DFT results

Compound; Case; Functional; Result
tetragonal (P42/nmc) ZrO2 with Ce on 6.25% of the cation sites; clamped to the polar phase's (001) plane at -1% biaxial strain, in its own lowest orientation, one quasi-random Zr30Ce2O64 cell; r2SCAN+rVV10; "effective coordination of Ce atoms 7.5; average bond length l_av of Ce 2.287 Å; effective coordination of Zr atoms 6.7; average bond length l_av of Zr 2.153 Å; effective coordination of O atoms 3.3; average bond length l_av of O 2.160 Å"
non-polar orthorhombic Hf0.5Zr0.5O2 (space group Pbcn) doped with 6.25 cat.% Ce; ε_xx = ε_yy = -2% referred to the polar phase's (001) plane, this phase's own lowest-energy orientation, one SQS realization, Hf15Zr15Ce2O64; r2SCAN+rVV10; "effective coordination of Ce atoms 5.8; average bond length l_av of Ce 2.228 Å; effective coordination of Hf atoms 5.8; average bond length l_av of Hf 2.078 Å; effective coordination of Zr atoms 5.7; average bond length l_av of Zr 2.089 Å"